Computed values

compound & space group & theory & remark & E$_{form}$ [eV/atom] \\
\hline
titanium tin carbide (TiSn$_{4}$C$_{5}$) & P3m1 & HSE06 & doubtful: it includes the strain energy of another functional's geometry & 0.58 \\
barium calcium palladium silicide (BaCaPd$_{2}$Si$_{2}$) & P4mm & LDA & doubtful: it includes the strain energy of another functional's geometry & -0.67 \\